Computed values

Within r²SCAN, NiAs-type zirconium monotelluride (space group P63/mmc) is found to have a unscreened plasma energy of free electrons of 2.79 eV, a least unscreened plasma energy over polarisations of 2.74 eV, a lowest plasmon of 17.87 eV, a sunlight absorbed by an opaque piece of 46 %, a daylight through a 10 nm film of 28 % and a width of hyperbolic range of 0.00 eV.
LiPbSb (space group P4/nmm) was studied in HSE, where its calculated least direct gap equals 1.18 eV and its calculated band gap with spin-orbit coupling equals 0.00 eV.
Y5HfIr6 (space group Cmmm) was studied in r²SCAN, where its states at the Fermi level equals 0.34 per eV per atom.
BaSrCuSi3 (space group Fmmm) was studied in r²SCAN, where its plasma frequency equals 1.62 eV, its rms Fermi velocity equals 4.07 ×10⁵ m/s, its resistivity times mean free path equals 78.3 ×10⁻¹⁶ Ω m², its lowest plasma frequency equals 1.20 eV, its highest plasma frequency equals 1.87 eV and its resistivity times mean free path along best axis equals 58.5 ×10⁻¹⁶ Ω m².
Within r2SCAN+rVV10, BaLaO2I (space group P21/m) is found to have an energy above hull of 39 meV/atom, a cohesive energy of 5.80 eV/atom, a density of 5.26 g/cm³ and a formation energy with spin-orbit coupling of -3.079 eV/atom.
Within r²SCAN, KMo3S3 (space group P63/m) is found to have a mean Bader charge (K) of 0.85 e, a mean Bader charge (Mo) of 0.76 e and a mean Bader charge (S) of -1.04 e.
PbTiO3 (lead titanate) (space group P2/c) was studied in r²SCAN, where its r2SCAN gap without the coupling equals 3.14 eV.
Within r²SCAN, LaTa2Ge2 (space group I4/mmm) is found to have a bulk modulus of 126 GPa.
Cs2Bi2PuS6 (space group C2/m) was studied in r2SCAN+rVV10, where its mean Bader charge (Cs) equals 0.82 e, its mean Bader charge (Bi) equals 1.38 e, its mean Bader charge (Pu) equals 1.96 e and its mean Bader charge (S) equals -1.06 e.
MnAlSi (space group I4mm) was studied in r²SCAN, where its bulk over shear modulus equals 1.23, its longitudinal sound speed equals 8.76 km/s, its transverse sound speed equals 5.48 km/s, its mean sound speed equals 6.03 km/s, its Debye temperature equals 787 K and its minimum lattice thermal conductivity equals 2.1 W/(m K).
Ba2ScUO6 (space group Fm-3m) was studied in r2SCAN+U, where its net magnetic moment equals 0.00 μB/atom.
Within r²SCAN, Sc3ZnAl3Ge2 (space group P-62m) is found to have a mean Bader basin volume (Sc) of 11.8 Å³, a mean Bader basin volume (Zn) of 23.8 Å³, a mean Bader basin volume (Al) of 13.1 Å³ and a mean Bader basin volume (Ge) of 29.7 Å³.
Zr8C3N3S2 (space group P-3m1) was studied in r²SCAN, where its nearest neighbours (Zr–C) equals 2.26 Å, its nearest neighbours (Zr–N) equals 2.28 Å and its nearest neighbours (Zr–S) equals 2.66 Å.
Within r2SCAN+U, MgFeV(P2O7)2 (space group P1) is found to have a hole mass (at 7° from a) of 9.2 m_e and a hole mass (at 15° from [11−1]) of 29 m_e.
Within r²SCAN, Sc2Ru4Ga3 (space group C2/m) is found to have an elastic constant (C11) of 264 GPa, an elastic constant (C12) of 126 GPa, an elastic constant (C13) of 121 GPa, an elastic constant (C22) of 259 GPa, an elastic constant (C23) of 94.8 GPa and an elastic constant (C33) of 271 GPa.
Within r²SCAN, Hf2FeCo (space group Fm-3m) is found to have a nearest neighbours (Hf–Co) of 2.73 Å and a nearest neighbours (Hf–Fe) of 2.73 Å.